DFT results

1. Co8 Mg1 Sc3 [R3m], (101̄7) slab: r2SCAN surface energy per unit area 2.13 J/m2
2. Co5 Ga1 Mn4 [P4/mmm]: r2SCAN density 8.37 g/cm³, signed distance to the hull of all other phases (positive above) 60 meV atom⁻¹, cohesive energy E_c 4.08 eV per atom, N(E_F) 0.63 per eV per atom
3. barium hexaboride [Pm3̄m]: r2SCAN bulk elastic modulus 150 GPa
4. Al2 O7 Sb2 Sr1 [R32], (0001) slab: r2SCAN (remark: may be polar) surface energy per unit area 1.91 J/m2
5. Al1 Sb2 Ti5 [I4/mcm], (100) slab: r2SCAN surface energy per unit area 1.58 J/m2
6. Cd1 Mg1 O6 Ti2 [R3]: r2SCAN G 75 GPa, Young's modulus of elasticity 195 GPa
7. Al2 O7 Pb1 Sb2 [R32]: r2SCAN density 5.24 g/cm³, signed distance to the hull of all other phases (positive above) 48 meV atom⁻¹, cohesive energy E_c 5.05 eV per atom
8. orthorhombic manganese orthovanadate: r²SCAN+U (remark: the magnetic order is undecided) net magnetic moment μ 0.38 μB per atom
9. Co1 Ni1 Si1 [Pnma], (001) slab: r2SCAN surface energy per unit area 2.23 J/m2
10. Co1 O4 Te1 [P2₁/c]: r2SCAN bulk elastic modulus 167 GPa
11. As1 Te2 [C2/m]: rev-vdW-DF2 atomic volume 29.0 Å³/atom
12. GdScO3 [Pnma]: HSE06 calculated VBM–CBM gap 6.22 eV